gas-phase dissociative electron attachment e⁻ + GeH3(NHtBu) → GeH2(NHtBu) + H⁻ by PBE0-D3(BJ)//ωB97X-D3(BJ) (remark: not checked against measurements) -> E_th (thermochemical, 0 K) 2.65 eV
gas-phase dissociative ionization e⁻ + SiMe2(SiH3) → SiMe(SiH3)⁺ + CH3 + 2 e⁻ by ωB97M-V//ωB97X-D3(BJ) (remark: not checked against measurements) -> E_th (thermochemical, 0 K) 10.41 eV
gas-phase dissociative ionization e⁻ + IrMe(CO) → IrMe + CO⁺ + 2 e⁻ by r2SCAN-D4//ωB97X-D3(BJ) (remark: not checked against measurements; includes a large, rough spin-orbit shift) -> E_th (thermochemical, 0 K) 16.45 eV
H⁻ production by DEA to gas-phase MoO2HCl with MoO2Cl as the neutral fragment by PBE0-D3(BJ)//ωB97X-D3(BJ) (remark: not checked against measurements) -> E_th (thermochemical, 0 K) 2.28 eV
F⁻ production by DEA to gas-phase CrO2F with CrO2 as the neutral fragment by PBE0-D3(BJ)//ωB97X-D3(BJ) (remark: not checked against measurements; the double hybrid and the other functionals disagree) -> E_th (thermochemical, 0 K) 1.52 eV
gas-phase dissociative electron attachment e⁻ + Cu(PMe3) → Cu⁻ + PMe3 by PBE0-D3(BJ)//ωB97X-D3(BJ) (remark: not checked against measurements) -> E_th (thermochemical, 0 K) -0.22 eV
the gas-phase ion-pair formation e⁻ + ZrCl3(NEtMe) → ZrCl2(NEtMe)⁺ (rearranged) + Cl⁻ + e⁻ by PBE0-D3(BJ)//ωB97X-D3(BJ) (remark: not checked against measurements) -> E_th (thermochemical, 0 K) 8.01 eV
the gas-phase dissociative electron attachment e⁻ + MoO2Cl(OEt) → MoOCl(OEt) + O⁻ by r2SCAN-D4//ωB97X-D3(BJ) (remark: not checked against measurements) -> E_th (thermochemical, 0 K) 5.15 eV